Simulation summary

1. Cd2CuSc3Si2Zn (space group Amm2): DFT (PBEsol) reflectivity at 589 nm 55.44 %, refractive index n (λ = 589 nm) 3.764, imaginary refractive index (589 nm) 3.331, refractive index n (λ = 193 nm) 1.051, imaginary refractive index (193 nm) 2.325
2. Pd8CuIn2 (space group C2/m), (100) surface, 20.0 Å film: HSE06 hybrid DFT DOS near E_F (about ±0.2 eV) 0.263 states/eV per atom
3. post-titanite CaGe2O5, Na-on-Ca substitution (NaCa), on 1 of 4 sublattice sites: r2SCAN meta-GGA total spin magnetic moment of the cell 1 μB, maximum atom-resolved spin moment 0.290 μB
4. Ba2O2RuSe2(0 1 0) slab (space group C2/m), 10.0 Å thick film: HSE12s calculated E_g 0.68 eV